DFT results

We ran DFT-r2SCAN on CsK2AuO2 (Pnma, no. 62) and found that its 2p orbital population per O atom (occupied states) is 5.2 and its occupied O 2p band center relative to the valence band maximum is -1.70 eV.
We ran DFT-r2SCAN on MgZnO2 (R-3m, no. 166) and found that its 3d orbital population per Zn atom (occupied states) is 9.8, its occupied Zn 3d band center relative to the valence band maximum is -6.18 eV, its 2p orbital population per O atom (occupied states) is 5.4 and its occupied O 2p band center relative to the valence band maximum is -1.99 eV.
When La8SnBi3Te4 (R-3m, no. 166) is calculated with r2SCAN+rVV10, the 5d orbital population per La atom (occupied states) is 2.1, the 4f orbital population per La atom (occupied states) is 0.2, the DOS-weighted average of E − EF over occupied La 4f states is -1.89 eV, the 5s orbital population per Sn atom (occupied states) is 1.4, the DOS-weighted average of E − EF over occupied Sn 5s states is -6.93 eV and the 5p orbital population per Sn atom (occupied states) is 3.0.
We ran r2SCAN+rVV10 on AsIF3 (Pc, no. 7) and found that its 4s orbital population per As atom (occupied states) is 1.5, its DOS-weighted average of E − EF over occupied As 4s states is -7.77 eV, its 4p orbital population per As atom (occupied states) is 1.4, its DOS-weighted average of E − EF over occupied As 4p states is -5.46 eV, its 5p orbital population per I atom (occupied states) is 4.9 and its DOS-weighted average of E − EF over occupied I 5p states is -2.27 eV.
When Sc3CoRh2 (P-3m1) is calculated with DFT-r2SCAN, the 3d orbital population per Sc atom (occupied states) is 1.8, the DOS-weighted average of E − EF over occupied Sc 3d states is -2.28 eV, the 3d orbital population per Co atom (occupied states) is 7.9, the DOS-weighted average of E − EF over occupied Co 3d states is -1.84 eV, the 4d orbital population per Rh atom (occupied states) is 8.4 and the DOS-weighted average of E − EF over occupied Rh 4d states is -2.84 eV.
We ran DFT-r2SCAN on Ti3Mn2Co (P4/mmm, no. 123) and found that its 3d orbital population per Ti atom (occupied states) is 3.0, its DOS-weighted average of E − EF over occupied Ti 3d states is -1.95 eV, its 3d orbital population per Mn atom (occupied states) is 6.0, its DOS-weighted average of E − EF over occupied Mn 3d states is -1.70 eV, its 3d orbital population per Co atom (occupied states) is 7.9 and its DOS-weighted average of E − EF over occupied Co 3d states is -2.31 eV.
We ran DFT-r2SCAN on Mg4Ag4Ga3 (C2/m, no. 12) and found that its 4d orbital population per Ag atom (occupied states) is 9.8, its DOS-weighted average of E − EF over occupied Ag 4d states is -5.45 eV, its 4s orbital population per Ga atom (occupied states) is 1.5, its DOS-weighted average of E − EF over occupied Ga 4s states is -6.31 eV, its 4p orbital population per Ga atom (occupied states) is 3.0 and its DOS-weighted average of E − EF over occupied Ga 4p states is -3.01 eV.
We ran r2SCAN+U on RbGdNiO3 (Cmcm, no. 63) and found that its 4p orbital population per Rb atom (occupied states) is 6.0, its occupied Rb 4p band center relative to the valence band maximum is -10.49 eV, its 5d orbital population per Gd atom (occupied states) is 1.3, its occupied Gd 5d band center relative to the valence band maximum is -2.79 eV, its 4f orbital population per Gd atom (occupied states) is 7.1 and its occupied Gd 4f band center relative to the valence band maximum is -2.39 eV.